Crystal	System	Theory	H...O separation to the closest acceptor toward which the O-H bond is directed [Å]	O···O distance to the nearest acceptor that the O–H bond points toward [Å]	θ(O-H...O) to the closest acceptor in front of the O-H bond [deg]
ferroelectric orthorhombic HfO2	H interstitial defect next to Ti at the Hf position, charge +2, C1 symmetry, atom: the defect's H, with 1 O, 1 Ti and 1 Hf as neighbours	r2SCAN	1.85	2.65	137